| Crystal | Space group | Method | Shear modulus [GPa] | Young's modulus [GPa] |
|---|---|---|---|---|
| kyawthuite (bismuth antimonate) | - | r2SCAN+rVV10 | 70 | 173 |
| Rb3CuO2 | P2_1/c, monoclinic | DFT (r2SCAN) | 10 | 28 |
| Hf2C | Fd-3m, cubic | DFT (r2SCAN) | 79.1 | 202 |
| Fe7Co24Sn | Pm-3m, cubic | DFT (r2SCAN) | 68 | 184 |
| Zr2SiAsTe2 | P-4m2, tetragonal | DFT (r2SCAN) | 27 | 66 |
| Rb3AuSn4 | Pmmn | r2SCAN+rVV10 | 9 | 22 |
| Y3Mg2Os | Cmmm, orthorhombic | DFT (r2SCAN) | 32 | 80 |
| chalcopyrite AgInS2 | I-42d | DFT (r2SCAN) | 15 | 41 |
| SnVO4 | Cmmm, orthorhombic | r2SCAN+U+rVV10 | 117 | 302 |
| Y11TaF36 | C2, monoclinic | DFT (r2SCAN) | 56 | 147 |
| Ga2SnTe | I-42d | DFT (r2SCAN) | 26 | 66 |
| ilmenite NiTiO3 | R-3 | r2SCAN+U | 92 | 240 |
| CaAg2Al3 | P6/mmm, hexagonal | DFT (r2SCAN) | 53 | 130 |
| La3GaO6 | Cmc21 | r2SCAN+rVV10 | 47 | 127 |
| Cu2AgSn | Fm-3m, cubic | DFT (r2SCAN) | 25 | 69 |
| FeIr3O8 | Immm, orthorhombic | DFT (r2SCAN) | 97 | 258 |
| LuCuS2 | Pnma, orthorhombic | DFT (r2SCAN) | 38 | 98 |
| SrRuB | P4/nmm, tetragonal | r2SCAN+rVV10 | 24 | 60 |
| In3VO7 | P2_1/c, monoclinic | r2SCAN+U | 50 | 131 |
| Hf2NbPb | P4/mmm, tetragonal | DFT (r2SCAN) | 54 | 141 |
| Ta3S4 | P6_3/m, hexagonal | DFT (r2SCAN) | 57 | 143 |
| LaAuO2 | R-3m, rhombohedral | DFT (r2SCAN) | 20 | 55 |
| NaGeTe2 | P-1, triclinic | r2SCAN+rVV10 | 11 | 28 |
| InAsTe3 | Pnma, orthorhombic | r2SCAN+rVV10 | 11 | 29 |